With r²SCAN+U, we obtain for Cu3Mo2O9 [Pnma] a magnetization M of 0.00 μB per atom.
With r²SCAN+rVV10, we obtain for ScTi3As2 [I4mm] a magnetization M of 0.00 μB per atom.
Calculations on Y4Pd3Al16 [P4/mmm] with DFT (PBEsol) yield a magnetization M of 0.00 μB per atom.
With DFT (r2SCAN), we obtain for Mn4FeAl5 [C2/m] a magnetization M of 0.00 μB per atom.
With r²SCAN+rVV10, we obtain for HgInGa3As4S [R3m] a magnetization M of 0.00 μB per atom.
Calculations on AgMg2AlTe4 [I-4] with r²SCAN+rVV10 yield a magnetization M of 0.00 μB per atom.
Calculations on LiPd8Sb2 [Immm] with DFT (r2SCAN) yield a magnetization M of 0.00 μB per atom.
Calculations on PaCF [C2/m] with DFT (r2SCAN) yield a magnetization M of 0.00 μB per atom.
With r²SCAN+rVV10, we obtain for K2PtCl6-type K2SiH6 a magnetization M of 0.00 μB per atom.
With DFT (r2SCAN), we obtain for SrTa2N3 [P6_3/mcm] a magnetization M of 0.00 μB per atom.
With r²SCAN+rVV10, we obtain for Mg2Ti3O8 [P63mc] a magnetization M of 0.00 μB per atom.
With DFT (r2SCAN), we obtain for Nd2CoN3 [Immm] (remark: 4f moments left out) a magnetization M of 0.35 μB per atom.
Calculations on Au3PSe2S2 [Pmn2_1] with DFT (r2SCAN) yield a magnetization M of 0.00 μB per atom.
Calculations on ScNi2Ge [Fm-3m] with DFT (r2SCAN) yield a magnetization M of 0.00 μB per atom.
With DFT (r2SCAN), we obtain for HfTiSb [Pnma] a magnetization M of 0.00 μB per atom.
Calculations on Y4Ag3In [R-3m] with DFT (r2SCAN) yield a magnetization M of 0.00 μB per atom.
Calculations on rock-salt ScBi [Fm-3m] with DFT (r2SCAN) yield a magnetization M of 0.00 μB per atom.
With DFT (r2SCAN), we obtain for Mn2Au5 [C2/m] a magnetization M of 0.00 μB per atom.
With DFT (r2SCAN), we obtain for Mg2ZrIr3 [Cmmm] a magnetization M of 0.00 μB per atom.
With hybrid DFT (HSE06), we obtain for Bi4MgTe7 [P-3m1] a magnetization M of 0.00 μB per atom.
Calculations on corundum-type In2O3 [R-3c] with r²SCANh yield a magnetization M of 0.00 μB per atom.
With r²SCAN+rVV10, we obtain for TlScSe2 [R-3m] a magnetization M of 0.00 μB per atom.
With DFT (r2SCAN), we obtain for YPtGe [Pnma] a magnetization M of 0.00 μB per atom.
With r²SCAN+rVV10, we obtain for La2OSe2 [P2_1/c] a magnetization M of 0.00 μB per atom.